CdZnGeO4 (Imma, no. 74) (+1.5% biaxial strain in the (010) plane) was studied in DFT-PBEsol, where its lattice constant a equals 6.073 Å, its lattice constant b equals 5.984 Å, its lattice constant c equals 9.032 Å, its density equals 6.362 g/cm³, its mean distance to the nearest neighbour equals 1.975 Å and its shortest distance from O to its first shell of neighbours equals 1.884 Å. Within SevenNet-0 (machine-learned potential), Nb4CN2 (I4/mmm) (remark: without LO-TO splitting) is found to have a top optical phonon of 567 cm⁻¹. Within PBE+U, Mg2Nb2CrO8 (magnesium niobium chromium oxide) (C2/c, no. 15) is found to have an energy of formation of -2.9 eV per atom. Within DFT-PBE, GaScO3 (R-3) is found to have a computed smallest direct gap of 4.478 eV. WTeO6 (P4mm, no. 99) was studied in PET-OMat-S (machine-learned potential) (remark: doubtful), where its elastic Debye temperature equals 675.1 K. Within PET-MAD-S 1.6 (machine-learned potential), SrPbF4 (strontium lead fluoride) (P4/mmm, no. 123) is found to have a lowest optical phonon at the zone centre (negative if imaginary) of 76.77 cm⁻¹. In3AlN4 (Pm) was studied in DFT-PBE, where its volume equals 15 Å³ per atom. Within DFT-PBE, In2SbAs (I-42m) is found to have an energy of formation of -0.2 eV per atom.